Calculated properties

Calculations on gaseous Cr(CO)4(NH3) (name: amminetetracarbonylchromium) with ωB97X-D3(BJ) yield a zero-point energy of 1.967 eV. With ωB97X-D3(BJ), we obtain for gaseous Zr(OMe)4(PH3)⁺ (doublet, in loosely held pieces, cation of: tetramethoxo(phosphine)zirconium) a zero-point energy of 5.301 eV. Calculations on gaseous BCpMe2⁺ (doublet, cation of: (cyclopentadienyl)dimethylborane) with ωB97X-D3(BJ) yield a zero-point energy of 4.374 eV. With ωB97X-D3(BJ), we obtain for gaseous MgCp2(NH3)⁺ (doublet, cation of: amminebis(cyclopentadienyl)magnesium) a zero-point energy of 5.583 eV. Calculations on gaseous S(NEt2)2⁺ (doublet, cation of: bis(diethylamido)sulfur) with ωB97X-D3(BJ) yield a zero-point energy of 7.698 eV.